Computed values

| formula | space group | functional | result |
|---|---|---|---|
| ordered Zr0.5Ti0.5O2 | P21/m | GGA-PBE | mean nearest-neighbour (NN) distance of zirconium for a coordination number of 7 2.174 Å |
| HfZr3O8 | P1 | GGA-PBE | mean nearest-neighbour (NN) distance of zirconium for a coordination number of 7 2.174 Å |
| ordered Hf0.25Zr0.25Ti0.5S2 | P1 | GGA-PBE | mean nearest-neighbour (NN) distance of zirconium for a coordination number of 7 2.620 Å |
| HfZrO4 | Pc | GGA-PBEsol | mean nearest-neighbour (NN) distance of zirconium for a coordination number of 7 2.155 Å; mean nearest-neighbour (NN) distance of hafnium for a coordination number of 7 2.142 Å |